CsNa5Sb2 [#71] / r²SCAN+rVV10 / Cs 5p electron count per atom (filled states): 6.0 / centre of gravity of the occupied Cs 5p states with respect to the top of the valence band: -9.56 eV / Sb 5s electron count per atom (filled states): 1.8 / centre of gravity of the occupied Sb 5s states with respect to the top of the valence band: -7.75 eV / Sb 5p electron count per atom (filled states): 4.7 / centre of gravity of the occupied Sb 5p states with respect to the top of the valence band: -0.81 eV
K2CuCr2O8·2H2O [P-1] / r²SCAN+U / K-site V_zz: -0.66 ×10²¹ V/m² / EFG asymmetry parameter η at the K site: 0.73 / K NQCC (absolute value): 0.956 MHz / max. NQR freq. (K): 0.519 MHz / Cu-site V_zz: -19.0 ×10²¹ V/m² / EFG asymmetry parameter η at the Cu site: 0.06
IrO6RbU [#74] / r2SCAN / Ir 5d electron count per atom (filled states): 6.2 / centre of gravity of the occupied Ir 5d states with respect to the top of the valence band: -4.59 eV / O 2p electron count per atom (filled states): 4.7 / centre of gravity of the occupied O 2p states with respect to the top of the valence band: -3.46 eV
CoPtSn4 [#166] / r2SCAN / spectral reflectance R(λ) at 450 nm: 53 % / spectral reflectance R(λ) at 550 nm: 53 % / spectral reflectance R(λ) at 633 nm: 59 % / spectral reflectance R(λ) at 650 nm: 57 %
B4Eu4F2O11 [#15] / r2SCAN / energy separation between the spin-up and spin-down valence band maxima: 0.42 eV / energy of the other spin channel's band edge above the conduction band minimum: 3.95 eV
CaMg11Zn [#12] / r2SCAN / second-order elastic constant C46: 0.0 GPa
Co2Ge2Y [#129] / r2SCAN / plasma energy ħω_p: 2.70 eV / √⟨v_F²⟩: 2.70 ×10⁵ m/s / ρ_0λ product: 20.3 ×10⁻¹⁶ Ω m² / minimum plasma frequency: 1.59 eV / largest principal value of ω_p: 3.11 eV / ρλ product along the best axis: 15.9 ×10⁻¹⁶ Ω m²
Ba2IrN2 [#139] / r2SCAN / Ir magnetic moment: 0.18 μ_B / N magnetic moment: 0.06 μ_B
LaSeSn [#139] / r²SCAN+rVV10 / wavelength at the reflectance minimum: 600 nm / R at the reflectance dip: 30 %
Ga2NaPt2 [#127] / r2SCAN / closest Pt–Ga contact distance: 2.59 Å / d_NN(Na–Na): 2.77 Å
K2CdPdF6 [Fm-3m] / r2SCAN / E(VB) − E(VB−1) in the spin channel of the valence-band maximum: 0.50 eV
C4H7N8NaO3 [#2] / r²SCAN+rVV10 / Na-site V_zz: 0.59 ×10²¹ V/m² / EFG asymmetry parameter η at the Na site: 0.68 / Na NQCC (absolute value): 1.48 MHz / max. NQR freq. (Na): 0.796 MHz
C2ReY2 [#62] / r2SCAN / B_0: 127 GPa
Cs5I2P2 [#64] / r²SCAN+rVV10 / volume: 44 Å³/atom
AuInLaZn [#216] / r2SCAN / N(E_F) with SOC: 0.41 per eV per atom
B4NbTaW2 [#25] / r2SCAN / B_0: 322 GPa
C16H11AgF2N3O2P [#2] / r²SCAN+rVV10 / m*_DOS (electrons): 6.8 mₑ / effective density of states in the conduction band at room temperature: 4.4e+20 cm⁻³ / splitting between the lowest and second-lowest conduction bands: 0.06 eV / hole effective mass m_h*: 12 mₑ / m*_DOS,h: 7.1 mₑ / effective valence band density of states (300 K): 4.7e+20 cm⁻³
FeNb4Ru5 [#12] / r2SCAN / magnetic polarization J: 0.15 T / spin polarization of the density of states at the Fermi level: 21 %
Mo2RuTe4 [#1] / r²SCAN with spin–orbit coupling / SOC-induced valence-band spin splitting: 140 meV / valence-band spin-splitting coefficient α: 0.90 eV Å / spin splitting of the conduction band: 20 meV / k-linear conduction-band spin-splitting coefficient: 0.26 eV Å
BaPt2 [#191] / r2SCAN / real part ε_1 of the complex permittivity for 633 nm light: 9.0 / imaginary permittivity ε″ at 633 nm: 19
AlGaSc4Zn2 [#166] / r2SCAN / average Sc Bader charge: 1.39 e / average Zn Bader charge: -1.22 e / average Ga Bader charge: -1.77 e / average Al Bader charge: -1.34 e
IrLi5O4 [#12] / r2SCAN / m*_DOS (electrons): 4.4 mₑ / effective density of states in the conduction band at room temperature: 2.3e+20 cm⁻³ / gap to the next-higher conduction band in the same spin channel: 0.35 eV / hole effective mass m_h*: 5.0 mₑ / m*_DOS,h: 4.6 mₑ / effective valence band density of states (300 K): 2.4e+20 cm⁻³
CuIrTi [#63] / r2SCAN / Ti-site V_zz: 2.58 ×10²¹ V/m² / EFG asymmetry parameter η at the Ti site: 0.21 / Ti NQCC (absolute value): 15.4 MHz / max. NQR freq. (Ti): 3.29 MHz / Cu-site V_zz: 4.08 ×10²¹ V/m² / EFG asymmetry parameter η at the Cu site: 0.03
Br6Cs2CuMn [#129] / r²SCAN+U+rVV10 / magnetic polarization J: 0.16 T
B3TiW [#63] / r2SCAN / average Ti Bader charge: 1.53 e / average W Bader charge: 0.77 e / average B Bader charge: -0.77 e
Ba2MgZn [P4/mmm] / r2SCAN / ε_2 at 0.5 eV excluding the intraband (Drude) term: 35 / ε_2 at 0.75 eV excluding the intraband (Drude) term: 32 / ε_2 at 1 eV excluding the intraband (Drude) term: 24 / ε_2 at 1.25 eV excluding the intraband (Drude) term: 12 / ε_2 at 1.5 eV excluding the intraband (Drude) term: 9.5 / ε_2 at 2 eV excluding the intraband (Drude) term: 15
Cl4I2Tl2W [#12] / HSE06 / maximum absolute site-projected moment within W spheres: 1.19 μ_B
As2F7K [#14] / r²SCAN+rVV10 shifted to the HSE06 gap / refractive index in the long-wavelength limit: 1.55 / high-frequency relative permittivity: 2.41 / refractive index at 589 nm: 1.57 / optical birefringence (λ → ∞): 0.022 / refractive-index anisotropy at 589 nm: 0.024 / Abbe number (ν_d): 49
AlY2 [#139] / r2SCAN / closest Y–Al contact distance: 3.15 Å
Ca2Sr3Te6Y [#12] / r²SCAN+rVV10 / average Sr Bader charge: 1.44 e / average Ca Bader charge: 1.46 e / average Y Bader charge: 1.77 e / average Te Bader charge: -1.50 e
Cl8CsH2V [#12] / r²SCAN+rVV10 / valence-band separation E_v1 − E_v2: 0.06 eV
BaO8TiV2 [#164] / r2SCAN / m*_DOS (electrons): 2.3 mₑ / effective density of states in the conduction band at room temperature: 8.8e+19 cm⁻³ / splitting between the lowest and second-lowest conduction bands: 0.00 eV / hole effective mass m_h*: 2.2 mₑ / m*_DOS,h: 4.0 mₑ / effective valence band density of states (300 K): 2e+20 cm⁻³